Calculated properties

At the BEEF-vdW level, a Zn_Ga center (3-fold site) in GaB3N2P2 in Cm, #8 (site fraction 1/4) shows a DOS near E_F (about ±0.4 eV) of 0.041 states/eV per atom.
According to HSE06, a neutral Sr vacancy in Ba2SrZn2Ga2 in R-3m (28-atom cell) has a DOS near E_F (about ±0.4 eV) of 0.703 states/eV per atom.